First-principles data

- the gas-phase dissociative electron attachment e⁻ + SF2Cl → SFCl⁻ + F: ωB97M-V//ωB97X-D3(BJ) (remark: not checked against measurements) thermochemical threshold energy at 0 K 0.36 eV
- indium gallium oxide (amorphous, 1 In per 1 Ga), In atom (bonded to 6 O at 2.12 to 2.55 Å), melt-quench model no. 1, without defects: r2SCAN with semicore states (remark: such values missed their lab check, which had only other elements; a learned potential made the glass) quadrupole coupling C_Q of ¹¹⁵In -225 MHz
- cubic SiC (space group F-43m, No. 216), Ti substituting for Si at an intrinsic stacking fault (ISF) on (111), 0 charge state, referenced to the corresponding site in the bulk: r2SCAN (VASP) (remark: not checked against measurements) site energy (0.3 Å from the fault's middle towards the cation face, in hexagonal stacking) -0.096 eV, site energy (2.2 Å from the fault's middle towards the anion face, in hexagonal stacking) -0.004 eV, site energy (2.8 Å from the fault's middle towards the cation face, in cubic stacking) -0.100 eV, site energy (4.7 Å from the fault's middle towards the anion face, in cubic stacking) 0.002 eV, site energy (12.3 Å from the fault's middle towards the anion face, in cubic stacking) 0.000 eV
- third intermediate in the aqueous cleavage of the In-O bond of In(OH)2(H2O)-OIn(OH)2(H2O) (a cluster model of In2O3) by H3PO4, 3 further explicit waters, etchant at 1 mol/L, a path on which the metal first binds the new group; at this point: with the bond whole and a new group other than water on the metal: B3LYP-D4/C-PCM In-O distance (bond to the leaving group) 2.214 Å
- indium zinc oxide (amorphous, 5 In per 1 Zn), O atom (of a hydroxyl; neighbours In at 2.10 Å (which has 4 O), In at 2.29 Å (6 O), In at 2.38 Å (6 O); H at 1.002 Å; 1.0 Å from the defect) at interstitial H (charge +1; as a hydroxyl; nearest metals In at 2.5 Å, In at 2.7 Å, In at 2.8 Å, In at 2.8 Å and In at 2.9 Å): HSE06 on r2SCAN geometries (remark: such values missed their lab check; a learned potential made the glass; the sign means little, as η is near 1) quadrupole coupling C_Q of ¹⁷O 4.35 MHz, field-gradient asymmetry η 0.92
- quartz (SiO2) (space group P3_221, No. 154), silicon vacancy defect, μ_tot(q = 0) = 0 μB, μ_tot(q = -1) = 1 μB, q = -1 in a metastable atomic configuration: DD-r2SCAN (remark: a lower electronic state was found; one charge is never the lowest (negative U); from an extrapolated curve; such values missed their lab check) relaxation energy (charge -1, from the geometry of charge 0) 5.09 eV
- gas-phase dissociative ionization e⁻ + SiF3(acac) → SiF2(acac) + F⁺ + 2 e⁻, acac: acetylacetonato: B2GP-PLYP-D3(BJ)//ωB97X-D3(BJ) (remark: not checked against measurements) thermochemical threshold energy at 0 K 22.43 eV
- cubic NiAl (space group Pm-3m, No. 221), freestanding 1.07 nm thick membrane with (111) surface orientation, made, 13 atomic layers thick, Al-terminated top and bottom, top side covered with 7.1 ordered H adatoms per nm²: DFT-r2SCAN relaxed interlayer spacing (layers 1 and 2 from the top) 0.645 Å, relaxed interlayer spacing (layers 2 and 3 from the top) 0.903 Å, relaxed interlayer spacing (layers 3 and 4 from the top) 0.816 Å
- CH3CH2CH2CH* → CH3CH2CH2C* + H* on the Si-terminated CoSi2(111) surface: harmonic transition-state theory on r2SCAN+rVV10//rev-vdW-DF2 (remark: the same calculation in rev-vdW-DF2 missed its lab check on barriers) log10 of the forward rate constant in s⁻¹ (200 °C) 0.1, log10 of the forward rate constant in s⁻¹ (300 °C) 2.4, log10 of the forward rate constant in s⁻¹ (400 °C) 4.0, log10 of the backward rate constant in s⁻¹ (300 °C, per site at unit coverages) 6.5
- amorphous oxide with a metal composition of In:Ga:Zn = 2:1:2, O atom (bonded to 1 In and 3 Zn at 1.90 to 2.52 Å), melt-quench model no. 4, without defects: HSE06 on r2SCAN geometries (remark: such values missed their lab check; a learned potential made the glass) quadrupole coupling C_Q of ¹⁷O -2.85 MHz
- pristine W(110), reaction Ta(NMe2)5 → Ta(NMe2)4* + NMe2* (Ta(NMe2)5 = pentakis(dimethylamido)tantalum) at a full inhibitor layer of aniline (bound by aniline → C6H6N* + ½ H2; 2.0 per nm²), less one molecule per cell,, 1.48 nm² supercell, gas pressure 10 Pa: transition-state theory on r2SCAN+rVV10 (remark: not checked against measurements; a lower path may exist; a product has no bond to the surface, and might desorb; with estimated vibrations) log10 of the reverse rate constant in s⁻¹ (250 °C) 3.4
- initially bare β-Si3N4(10-10), after adsorbing 6.8 HF per nm², 1.32 nm² cell: r2SCAN+rVV10 (remark: a rebuilt layer, which a real surface needn't reach) mean Bader charge before the modification (surface N bonded to 1 H of the added atoms) -2.30 e, mean Bader charge after the modification (surface N bonded to 1 H of the added atoms) -2.01 e, mean length of the intact back bonds to Si before the modification (surface N bonded to 1 H of the added atoms) 1.642 Å, mean length of the intact back bonds to Si after the modification (surface N bonded to 1 H of the added atoms) 1.705 Å
- gas-phase reaction SiHCl3 + NH3 → SiCl3(NH2) + H2: CCSD(T)//PBE0-D3(BJ) reaction enthalpy at 298 K -59.1 kJ/mol
- gaseous ClO3, name: chlorine trioxide: ωB97M-V without VV10//ωB97X-D3(BJ) dipole moment 0.98 D
- TiN(100) (clean surface), surface N atom (bonded to 5 Ti, and to Si of the adsorbate; level with the adsorbate-free surface's top heavy atom) beside intact adsorbed SiH4, coverage = 0.86/nm2: r2SCAN+rVV10 shortest bond length N-Ti 2.15 Å, longest bond length N-Ti 2.24 Å, bond length N-Si (to the adsorbate) 1.75 Å
- F–Si(100)(2×1) with one Si–F bond per dimer atom, C atom (in C2H5; bonded to 2 H and C, and to Si of the surface) of reacted GaEt3 (split into C4H10FGa (with F from the slab, with no bond to the surface) and C2H5 (on Si)), coverage = 0.85/nm2: r2SCAN ΔSCF on r2SCAN+rVV10 geometries (remark: not checked against measurements; other products may be lower) core-level C 1s binding-energy shift (relative to C bonded to 2 H, C and Ga in gaseous GaEt3) 0.56 eV, initial-state part of the C 1s shift (relative to C bonded to 2 H, C and Ga in gaseous GaEt3) 2.20 eV, final-state (screening) part of the C 1s shift (relative to C bonded to 2 H, C and Ga in gaseous GaEt3) -1.64 eV